Calculated properties

Crystal  Case  Theory  Remark  Result
CaMgSi2O6 glass  reaction Si-O + H2O → Si-OH + H-O of one molecule with one Si-O bond, at one 1.91 Å bond picked for a low product, with the attacked Si bonded to 5 O, and the leaving O to 2 Si and 1 Mg at angles of 93° and 138° to the bond  transition-state theory on r2SCAN+rVV10  not checked against measurements; a learned potential made the glass; other bonds change too; the search is unsure in glasses with a metal; the highest of 2 saddles; no tunnelling or back reaction  base-10 logarithm of the per-bond reaction rate in s⁻¹ under equilibrium with the gas phase (p = 1 bar, T = 400 °C) 1.8; base-10 logarithm of the per-bond reaction rate in s⁻¹ under equilibrium with the gas phase (p = 1 bar, T = 900 °C) 3.0
HfSiO4 glass  reaction Si-O + H2O → Si-OH + H-O of one molecule with one Si-O bond, at one 1.68 Å bond picked for a low product, with the attacked Si bonded to 4 O, and the leaving O to 2 Si at an angle of 130° to the bond  transition-state theory on r2SCAN+rVV10  not checked against measurements; a learned potential made the glass; other bonds change too; the search is unsure in glasses with a metal; no tunnelling or back reaction  base-10 logarithm of the per-bond reaction rate in s⁻¹ under equilibrium with the gas phase (p = 1 bar, T = 400 °C) -10.3; base-10 logarithm of the per-bond reaction rate in s⁻¹ under equilibrium with the gas phase (p = 1 bar, T = 900 °C) -3.2
B- and P-doped silica glass with B:P:Si = 3:2:14 (simulated as Si28B6P4O75)  reaction Si-O + NH3 → Si-NH2 + H-O of one molecule with one Si-O bond, at one 1.66 Å bond picked for a low transition state, with the attacked Si bonded to 4 O, and the leaving O to 1 P and 1 Si at an angle of 123° to the bond  transition-state theory on r2SCAN+rVV10  not checked against measurements; the glass is a bond-switching model; other bonds change too; includes a lasting rearrangement of the glass; no tunnelling or back reaction  base-10 logarithm of the per-bond reaction rate in s⁻¹ under equilibrium with the gas phase (p = 1 bar, T = 400 °C) 3.4; base-10 logarithm of the per-bond reaction rate in s⁻¹ under equilibrium with the gas phase (p = 1 bar, T = 900 °C) 4.4
amorphous Y2Si2O7  reaction Si-O + H2O → Si-OH + H-O of one molecule with one Si-O bond, at one 1.64 Å bond picked as typical, with the attacked Si bonded to 4 O, and the leaving O to 1 Si and 2 Y at angles of 97° and 124° to the bond  transition-state theory on r2SCAN+rVV10  not checked against measurements; a learned potential made the glass; other bonds change too; the search is unsure in glasses with a metal; the highest of 2 saddles; a higher saddle may lie on the way; no tunnelling or back reaction  base-10 logarithm of the per-bond reaction rate in s⁻¹ under equilibrium with the gas phase (p = 1 bar, T = 400 °C) -7.0; base-10 logarithm of the per-bond reaction rate in s⁻¹ under equilibrium with the gas phase (p = 1 bar, T = 900 °C) -1.9
Zn2SiO4 glass  reaction Zn-O + H2O → Zn-OH + H-O of one molecule with one Zn-O bond, at one 1.9 Å bond picked as typical, with the attacked Zn bonded to 4 O, and the leaving O to 1 Si and 2 Zn at angles of 113° and 119° to the bond  transition-state theory on r2SCAN+rVV10  not checked against measurements; a learned potential made the glass; other bonds change too; may be several orders of magnitude too high; the search is unsure in glasses with a metal; rough, as the saddle's unstable mode wasn't resolved; the attacked bond doesn't fully break; includes a lasting rearrangement of the glass; a higher saddle may lie on the way; no tunnelling or back reaction  base-10 logarithm of the per-bond reaction rate in s⁻¹ under equilibrium with the gas phase (p = 1 bar, T = 25 °C) -15.4
amorphous SiO2 network averaging 1/6 OH group per Si atom (model stoichiometry Si36O75H6)  reaction Si-OH + NH3 → Si-NH2 + H2O of one molecule with one Si-OH bond, at one 1.62 Å bond picked for a low product, with the attacked Si bonded to 4 O, and the leaving O to 1 H and 1 Si at an angle of 114° to the bond  transition-state theory on r2SCAN+rVV10  not checked against measurements; the glass is a bond-switching model; other bonds change too; the highest of 2 saddles; no tunnelling or back reaction  base-10 logarithm of the per-bond reaction rate in s⁻¹ under equilibrium with the gas phase (p = 1 bar, T = 400 °C) -4.1; base-10 logarithm of the per-bond reaction rate in s⁻¹ under equilibrium with the gas phase (p = 1 bar, T = 900 °C) -0.3
H-free amorphous silicon oxycarbide with 9 at.% C (Si42C10O64 model)  reaction Si-O + H2O → Si-OH + H-O of one molecule with one Si-O bond, at one 1.67 Å bond picked for a low transition state, with the attacked Si bonded to 4 O, and the leaving O to 2 Si at an angle of 133° to the bond  transition-state theory on r2SCAN+rVV10  not checked against measurements; the glass is a bond-switching model; other bonds change too; may be several orders of magnitude too high; no tunnelling or back reaction  base-10 logarithm of the per-bond reaction rate in s⁻¹ under equilibrium with the gas phase (p = 1 bar, T = 25 °C) 2.7
HfAl2O5 glass  reaction Al-O + NH3 → Al-NH2 + H-O of one molecule with one Al-O bond, at one 1.8 Å bond picked for a low transition state, with the attacked Al bonded to 4 O, and the leaving O to 3 Al at angles of 120° and 131° to the bond  transition-state theory on r2SCAN+rVV10  not checked against measurements; a learned potential made the glass; other bonds change too; may be several orders of magnitude too high; the search is unsure in glasses with a metal; includes a lasting rearrangement of the glass; no tunnelling or back reaction  base-10 logarithm of the per-bond reaction rate in s⁻¹ under equilibrium with the gas phase (p = 1 bar, T = 25 °C) -5.1
hydrogenated amorphous silicon, with 10% H (modelled as H12Si108)  reaction Si-H + H2 → Si-H + H2 of one molecule with one Si-H bond, at one 1.5 Å bond picked for a low product, with the attacked Si bonded to 1 H and 3 Si, and the leaving H to 1 Si  transition-state theory on r2SCAN+rVV10  not checked against measurements; a learned potential made the glass; other bonds change too; some cells of the glass have a lower form; may be several orders of magnitude too high; counted from a lower form of the glass; no tunnelling or back reaction  base-10 logarithm of the per-bond reaction rate in s⁻¹ under equilibrium with the gas phase (p = 1 bar, T = 25 °C) -33.9
As2Se3 glass  reaction As-As + H2O → As-OH + H-As of one molecule with one As-As bond, at one 2.52 Å bond picked for a low transition state, with the attacked As bonded to 2 Se and 1 As, and the leaving As to 2 Se and 1 As at angles of 86° and 96° to the bond  transition-state theory on r2SCAN+rVV10  not checked against measurements; a learned potential made the glass; other bonds change too; may be several orders of magnitude too high; the highest of 2 saddles; includes a lasting rearrangement of the glass; no tunnelling or back reaction  base-10 logarithm of the per-bond reaction rate in s⁻¹ under equilibrium with the gas phase (p = 1 bar, T = 25 °C) -13.9
Al2O3 glass  reaction Al-O + CH3OH → Al-OCH3 + H-O of one molecule with one Al-O bond, at one 1.91 Å bond picked as typical, with the attacked Al bonded to 5 O, and the leaving O to 4 Al at angles of 91°, 92° and 156° to the bond  transition-state theory on r2SCAN+rVV10  not checked against measurements; a learned potential made the glass; other bonds change too; the search is unsure in glasses with a metal; the attacked bond doesn't fully break; includes a lasting rearrangement of the glass; no tunnelling or back reaction  base-10 logarithm of the per-bond reaction rate in s⁻¹ under equilibrium with the gas phase (p = 1 bar, T = 400 °C) -29.3; base-10 logarithm of the per-bond reaction rate in s⁻¹ under equilibrium with the gas phase (p = 1 bar, T = 900 °C) -15.6
Hf2Si2O5N2 glass  reaction Hf-N + H2O → Hf-OH + H-N of one molecule with one Hf-N bond, at one 2.08 Å bond picked as typical, with the attacked Hf bonded to 5 O and 2 N, and the leaving N to 1 Si and 2 Hf at angles of 106° and 122° to the bond  transition-state theory on r2SCAN+rVV10  not checked against measurements; a learned potential made the glass; other bonds change too; the search is unsure in glasses with a metal; the attacked bond doesn't fully break; no tunnelling or back reaction  base-10 logarithm of the per-bond reaction rate in s⁻¹ under equilibrium with the gas phase (p = 1 bar, T = 400 °C) -1.4; base-10 logarithm of the per-bond reaction rate in s⁻¹ under equilibrium with the gas phase (p = 1 bar, T = 900 °C) 1.2